compound	space group	system	functional	E_vac − E_CBM [eV]
CsKO	No. 12	(001) surface plane, 20.3 Å film	DFT-PBEsol	1.31
Sr2GeNAs	P21/m	(010) surface, 7.9 Å film	DFT (r2SCAN)	2.63
RhTeBr	No. 11	atomically thin sheet, 2 layers	EV93	4.88
MgZn2S3	No. 36	(100) surface plane, 17.4 Å film	LAK	3.18